## P42/mnm MnO2(100) on P42/mnm TiO2(100)
r2SCAN+rVV10 with HSE06 band edges results
ΔE_v (MnO2 relative to TiO2): 0.235 eV
ΔE_c (MnO2 relative to TiO2): -1.36 eV

## film of tetragonal CdSnAs2(110) on cubic CdSe(110)
r2SCAN+rVV10 results
W_sep: 1.07 J/m2
minimum interfacial distance: 2.58 Å
interface dipole potential: -0.221 eV

## 1L-GeS/1L-GaS
HSE06 with r2SCAN's spin-orbit shift results
calculated band gap of GaS: 3.30 eV
calculated band gap of GeS: 2.38 eV

## Yb on ZnS(110)
r2SCAN with HSE06 band edges results
remark: this method failed a lab check: a barrier's change between two contacts on one III–V crystal; this method failed a lab check: a barrier's change between two nitrides or other such compounds on Si or Ge
n-type Schottky barrier: 0.810 eV
p-type Schottky barrier: 2.55 eV

## junction between SiGe (Ge fraction 0.75) and SiGe (Ge fraction 0.09375), pseudomorphic on Si0.90625Ge0.09375(001)
HSE06+SOC results
ΔE_c (Si0.90625Ge0.09375 relative to Si0.25Ge0.75): -0.257 eV
ΔE_v (Si0.25Ge0.75 relative to Si0.90625Ge0.09375): 0.684 eV
calculated band gap of Si0.25Ge0.75: 0.653 eV
calculated band gap of Si0.90625Ge0.09375: 1.08 eV

## trigonal CaZn2P2(0001) on top of cubic AlAs(111)A
r2SCAN+rVV10 with HSE06 band edges results
ΔE_v (CaZn2P2 relative to AlAs): -0.218 eV
ΔE_c (CaZn2P2 relative to AlAs): -0.702 eV

## cubic BaZrO3(110) on top of cubic Rb2PtCl6(110)
r2SCAN+rVV10 with HSE06 band edges results
ΔE_v (BaZrO3 relative to Rb2PtCl6): 0.641 eV
ΔE_c (BaZrO3 relative to Rb2PtCl6): 2.30 eV

## film of tetragonal AlInP2(100) [zincblende (110)] on hexagonal CdS(11-20)
r2SCAN+rVV10 results
W_sep: 1.03 J/m2
minimum interfacial distance: 2.18 Å
interface dipole potential: 0.231 eV